Computed values

LiCoVSiO6 in C2 (gap: HSE06, wavelength: 589, thickness: 500) was studied in r2SCAN+U with independent particles and HSE06's gap, at 589 nm, where its refractive index at 589 nm (for photon energies below the direct gap) equals 2.05 and its optical birefringence at λ = 589 nm (provided ħω is below the direct bandgap) equals 0.086.
Lu2RhZn in Fm-3m was studied in PBE, where its mean atomic volume equals 20 Å³/atom.